Calculated properties

Formula & Theory & Mo-F distance (new bond in the first product) [Å] & Mo-F Mayer bond order (new bond in the first product) & Hirshfeld charge on the Mo in the first product [e] & H-Cl distance (new bond in the second product) [Å] & H-Cl Mayer bond order (new bond in the second product) \\
\hline
gas-phase formation of MoCl3F2 and HCl from MoCl4F and HF by protonolysis & ωB97X-D3(BJ) & 1.80 & 0.99 & 0.84 & 1.28 & 0.99 \\